DFT results

## amorphous SiO$_{2}$ surface with an OH density of 4.1 nm⁻², reaction O-H* + Ru(dmbd)(CO)3 → O-Ru(CO)3(dmbd·H)* (Ru(dmbd)(CO)3 = tricarbonyl(2,3-dimethylbutadiene)ruthenium) at a full inhibitor layer of trimethoxy(propyl)silane (bound by Si(nPr)(OMe)3 + H* → SiC5H13O2* + CH4O; 2.8 per nm²), lateral cell area 1.45 nm², under 10 Pa of gas
transition-state theory on r2SCAN+rVV10 results
remark: not checked against measurements; from a constrained structure, not a true saddle; one patch of a glass that a learned potential made; the final products' energy is unknown; the slab has a lower form; with estimated vibrations
log10 of the net rate per site in s⁻¹, ignoring competing reactions (150 °C): -59.9
log10 of the net rate per site in s⁻¹, ignoring competing reactions (250 °C): -49.1
log10 of the net rate per site in s⁻¹, ignoring competing reactions (350 °C): -41.8